Computed values

[r2SCAN meta-GGA] La₂Rh₃Sn₅(010) [Ibam], Sn-terminated, with LaRh beneath: surface formation energy = 0.97 J m⁻²
[r2SCAN meta-GGA] orthorhombic SrCuO₂(111), O-terminated, with Cu beneath: surface formation energy = 0.79 J m⁻²
[r2SCAN meta-GGA] Eu₅Pb₃(110) [I4/mcm], terminated by half a plane of Eu₂Pb₂, with 2 Eu beneath: surface formation energy = 0.79 J m⁻²
[r2SCAN meta-GGA] Ca₂LaAg₂Al₇(10-11) [R-3m], terminated by half a plane of La, with Al beneath: surface formation energy = 1.08 J m⁻²
[r2SCAN meta-GGA] Ti₆PdSb(111) [Pm-3], terminated by half a plane of Sb, with 3 Ti beneath: surface formation energy = 1.86 J m⁻²
[r2SCAN+rVV10] Ba₂GaBiP(100) [P2₁/m], P-terminated, with Ba beneath: surface formation energy = 0.40 J m⁻²
[r2SCAN+rVV10] BaSn2O2(OH)2 [P21/m], (001) surface, ending in Sn over Sn and H: surface formation energy = 0.28 J m⁻²
[r2SCAN+rVV10] La₃MgO(110) [Pm-3m], terminated by half a plane of La, with LaMgO beneath: surface formation energy = 1.24 J m⁻²
[r2SCAN meta-GGA] CoIn₂(001) [P-1], In-terminated, with CoIn₂ beneath: surface formation energy = 0.79 J m⁻²
[r2SCAN meta-GGA] Sr₂Nb₂O₇(150) [Cmc2₁], SrO₂-terminated, with Nb beneath: surface formation energy = 1.20 J m⁻²
[r2SCAN+rVV10] TaSe₅(010) [Cmcm], terminated by 2 Se, with Se beneath: surface formation energy = 0.15 J m⁻²
[r2SCAN meta-GGA] SmRhZn [Pnma], (210) surface, ending in Rh over Sm: surface formation energy = 1.14 J m⁻²